crystal, case, functional, calculated E_g [eV]
cubic perovskite BaMoO3, +2% biaxial strain in the (110) plane, PBE+SOC, 0.00
tin monoselenide, nanosheet, HSE06@PBE, 0.97